[transition-state theory on ωB97M-V//r2SCAN+rVV10 with a CCSD(T) cluster correction] α-cristobalite SiO2(101) with 4.9 single Si-OH groups per nm², reaction O-SiH3* + N2O → O-SiH2(OH)* + N2 (oxidant's insertion; following O-H* + SiH3(NiPr2) → O-SiH3* + HNiPr2; the grafted Si is bonded to one O of the surface), 1.63 nm² cell (remark: not checked against measurements): log10 r (r in s⁻¹ per free site), from the gas phase at 1 Torr and 100 °C = -21.4, log10 r (r in s⁻¹ per free site), from the gas phase at 1 Torr and 200 °C = -16.2, log10 r (r in s⁻¹ per free site), from the gas phase at 1 Torr and 300 °C = -12.7, log10 r (r in s⁻¹ per free site), from the gas phase at 1 Torr and 400 °C = -10.3, log10 k (s⁻¹) for barrier crossing from the adsorbed state, 100 °C = -15.5, log10 k (s⁻¹) for barrier crossing from the adsorbed state, 200 °C = -9.6
[transition-state theory on rev-vdW-DF2//r2SCAN+rVV10] Cl-terminated Si(100)-(2×1), one Cl per dimer atom, etch step (*Si)SiCl3 + HCl(g) → *SiH + SiCl4(g) (HCl breaking the last Si-Si back bond; once the site has reacted with 2 HCl), 1.18 nm² cell (remark: r2SCAN+rVV10 missed its lab check on barriers; a higher saddle may lie on the way; a lower path may exist; includes the strain of a crowded layer; other bonds change too): log10 r (r in s⁻¹ per free site) from the gas phase at 1 Torr, 25 °C = -20.7, log10 r (r in s⁻¹ per free site) from the gas phase at 1 Torr, 250 °C = -10.6, log10 r (r in s⁻¹ per free site) from the gas phase at 1 Torr, 600 °C = -5.1, log10 k (k in s⁻¹) at 25 °C, starting from the adsorbed state = -14.4